{"formula": "vanadium tungsten nitride VWN₂", "sg": "Pmm2, No. 25", "case": "+2.4% equibiaxial strain in (001), other strain components zero", "xc": "DFT (PBE)", "density of states within about 0.2 eV of the Fermi level [states/eV per atom]": 0.531, "energy relative to the unstrained cell [meV/atom]": 28.64, "mean in-plane stress, positive in tension [GPa]": 19.49}
{"formula": "intermetallic TiPtAl₂", "sg": "Fm-3m, No. 225", "case": "uniaxial strain ε = +1% along [110]", "xc": "WC", "density of states within about 0.2 eV of the Fermi level [states/eV per atom]": 0.699, "mean Fermi velocity [10⁵ m/s]": 2.812, "spin polarisation near the Fermi level [%]": 62.73, "largest spin moment on one atom [μB]": 1.430}
{"formula": "WSbI", "sg": "P-6m2, No. 187", "case": "at a pressure of 1.5 GPa", "xc": "DFT (r2SCAN)", "density of states within about 0.2 eV of the Fermi level [states/eV per atom]": 0.864}
{"formula": "intermetallic La₃Pb₇", "sg": "Cmmm, No. 65", "xc": "DFT (PBEsol)", "density of states within about 0.2 eV of the Fermi level [states/eV per atom]": 0.572}
{"formula": "platinum iridium nickel silicide Pt₂IrNiSi₄", "sg": "Pm, No. 6", "case": "uniaxial strain ε = -1.5% along [001]", "xc": "DFT (PBE)", "density of states within about 0.2 eV of the Fermi level [states/eV per atom]": 0.260, "energy relative to the unstrained cell [meV/atom]": 2.094, "uniaxial stress, positive in tension [GPa]": -3.045}
{"formula": "intermetallic BaTl₂", "sg": "P6₃/mmc, No. 194", "xc": "rSCAN", "remark": "doubtful", "density of states within about 0.2 eV of the Fermi level [states/eV per atom]": 0.143}
{"formula": "Ti2PtS2Se4", "sg": "P3m1", "xc": "DFT-LDA", "density of states within about 0.2 eV of the Fermi level [states/eV per atom]": 0.256}
{"formula": "Ca₂SnPBr₃", "sg": "P4/mmm, No. 123", "case": "uniaxial strain ε = +0.75% along [100]", "xc": "DFT (PBEsol)", "density of states within about 0.2 eV of the Fermi level [states/eV per atom]": 0.122, "energy relative to the unstrained cell [meV/atom]": 0.422, "uniaxial stress, positive in tension [GPa]": 0.644}
{"formula": "titanium niobium nitride Ti₂NbN₃", "sg": "I4/mmm, No. 139", "xc": "DFT (PBE)", "density of states within about 0.2 eV of the Fermi level [states/eV per atom]": 0.452}
{"formula": "CaGe2", "sg": "Cmmm", "xc": "PBE+D3", "density of states within about 0.2 eV of the Fermi level [states/eV per atom]": 0.402}
{"formula": "ordered Ta₀.₆Nb₀.₄C", "sg": "R-3m, No. 166", "case": "+1% equibiaxial strain in (0001), other strain components zero", "xc": "DFT (r2SCAN)", "density of states within about 0.2 eV of the Fermi level [states/eV per atom]": 0.345, "energy relative to the unstrained cell [meV/atom]": 5.126, "mean in-plane stress, positive in tension [GPa]": 7.503}
{"formula": "tantalum niobium titanium nitride TaNbTiN₃", "sg": "Amm2, No. 38", "xc": "DFT (PBEsol)", "density of states within about 0.2 eV of the Fermi level [states/eV per atom]": 0.484}
{"formula": "niobium vanadium nitride Nb₂VN₃", "sg": "P-3m1, No. 164", "case": "at a pressure of 1.5 GPa", "xc": "DFT (r2SCAN)", "density of states within about 0.2 eV of the Fermi level [states/eV per atom]": 0.581}
{"formula": "intermetallic Ni₂GaBi", "sg": "Pmc2₁, No. 26", "xc": "DFT (PBE)", "density of states within about 0.2 eV of the Fermi level [states/eV per atom]": 0.342}
{"formula": "Heusler Cu₂NiSn", "xc": "DFT-LDA", "density of states within about 0.2 eV of the Fermi level [states/eV per atom]": 0.411, "mean Fermi velocity [10⁵ m/s]": 7.656}
{"formula": "intermetallic Cu₃In", "sg": "Pm-3m, No. 221", "case": "in the unit cell of Cu₃Ge", "xc": "DFT (PBE)", "density of states within about 0.2 eV of the Fermi level [states/eV per atom]": 0.273, "mean Fermi velocity [10⁵ m/s]": 12.02, "shear modulus (Hill average) [GPa]": 55.34, "Young's modulus (Hill average) [GPa]": 151.1, "elastic constant C11 [GPa]": 220.1, "elastic constant C12 [GPa]": 169.4}
{"formula": "Pt₃Pd₃GeSi₂", "sg": "Amm2, No. 38", "case": "(001) in-plane biaxial strain of +2.4%", "xc": "DFT (PBE)", "density of states within about 0.2 eV of the Fermi level [states/eV per atom]": 0.203}
{"formula": "intermetallic CdAl", "sg": "R-3m, No. 166", "xc": "DFT (PBEsol)", "density of states within about 0.2 eV of the Fermi level [states/eV per atom]": 0.326}
{"formula": "ordered AuGa₁.₅Al₁.₅", "sg": "P-4m2, No. 115", "xc": "WC", "density of states within about 0.2 eV of the Fermi level [states/eV per atom]": 0.339}
{"formula": "ordered PdSe₀.₅Te₀.₅", "case": "2D sheet", "xc": "optB88-vdW", "density of states within about 0.2 eV of the Fermi level [states/eV per atom]": 0.786}
{"formula": "GeIn₂S₂Te₂", "sg": "I-4m2, No. 119", "case": "in the unit cell of GeAs₂S₂Te₂", "xc": "DFT (PBEsol)", "density of states within about 0.2 eV of the Fermi level [states/eV per atom]": 0.281}
{"formula": "ZrNbCN", "sg": "P4/mmm, No. 123", "xc": "rev-vdW-DF2", "density of states within about 0.2 eV of the Fermi level [states/eV per atom]": 0.369, "mean Fermi velocity [10⁵ m/s]": 7.725, "shear modulus (Hill average) [GPa]": 179.0, "Young's modulus (Hill average) [GPa]": 439.8, "elastic constant C11 [GPa]": 465.8, "elastic constant C12 [GPa]": 217.8}
{"formula": "AlB2", "sg": "P6/mmm", "case": "+1.5% biaxial strain in the (10-10) plane", "xc": "DFT (PBE)", "density of states within about 0.2 eV of the Fermi level [states/eV per atom]": 0.128}
{"formula": "ordered Zr₀.₅Ti₀.₅Si", "sg": "Pmmm, No. 47", "case": "at a pressure of 4 GPa", "xc": "LDA (VWN)", "density of states within about 0.2 eV of the Fermi level [states/eV per atom]": 0.505, "mean Fermi velocity [10⁵ m/s]": 4.794}